First-principles data

titanium telluride TiTe (space group Pnma), Br substituting for Te, sublattice concentration 1/16 | HSE (remark: doubtful: it includes the strain energy of another functional's geometry) | ΔE_sub: 0.50 eV
beryllium cadmium selenide BeCdSe2 (space group Pmc21), (0 1 0)-oriented surface, 13.9 Å thick | HSE | calculated minimum vertical band gap: 2.658 eV
La-In-Ga compound La3In3Ga (space group P-1) | HSE | electronic density of states near the Fermi level (within about 0.4 eV): 0.649 states/eV per atom
strontium aluminum hafnium oxide Sr3Al2Hf3O12 (space group R3) | vdW-DF2 | calculated widest DOS gap near the Fermi level E_F: 4.267 eV | calculated occupied-unoccupied gap: 4.267 eV
calcium ruthenium zinc boride CaRu2Zn2B (space group P4/mmm), neutral B vacancy, 24-atom supercell, elemental reference states | r²SCAN | defect formation energy: 2.35 eV
Mg2Rh5B2Ge (space group P4/mbm), Ga substituting for Ge, 1 in 4 | GGA-PBEsol | electronic density of states near the Fermi level (within about 0.4 eV): 0.236 states/eV per atom
Hf-Ir-Al compound Hf2IrAl3 (space group P63/mmc), (10-10)-oriented surface, 4.5 Å thick | DFT-LDA | calculated band-gap energy: 0.00 eV
Ba-Ag-Sn compound Ba2Ag2Sn (space group C2/c) | HSEsol | calculated band-gap energy: 0.00 eV
Ca3SeC3 (space group P-6m2), (11-20) surface, 4.0 Å film | r²SCAN | electron affinity χ: 1.84 eV
Mg-Ce-Sn compound MgCeSn2 (space group I-42m), (1 0 0)-oriented surface, 8.2 Å thick | GGA-PBEsol | surface energy σ: 0.85 J/m²
strontium lead fluoride SrPb2F6 (space group Immm) | r2SCAN+rVV10+SOC | calculated band-gap energy: 4.53 eV
Heusler TiPd2Sn, (1 1 0)-oriented surface, 6.8 Å thick | GGA-PBEsol | surface energy σ: 1.44 J/m²
δ-WN (space group P-6m2), As substituting for W, sublattice concentration 1/18 | vdW-DF3-opt1 | electronic density of states near the Fermi level (within about 0.4 eV): 0.488 states/eV per atom
Zr-Ti-Sn compound Zr5TiSn2 (space group Pm) | vdW-DF-cx (remark: doubtful: it includes the strain energy of another functional's geometry) | alloy formation enthalpy from the Pmmn parent compounds Ti3Sn and Zr3Sn: 16.64 meV/atom
Ta2NbWSe8 (space group Pmm2), N substituting for Se (next to 1 Ta and 2 W), 1 in 16 | r2SCAN-L (remark: doubtful: it includes the strain energy of another functional's geometry) | ΔE_sub: 0.89 eV
PbClBr (space group Pnma), (110) surface, 3.9 Å film | r²SCAN | calculated minimum vertical band gap: 3.629 eV